DFT results

ordered NiP0.5As0.5 [C2/m] was studied in PET-OMat-S (machine-learned potential), where its average volume per atom equals 13.4 A^3/atom.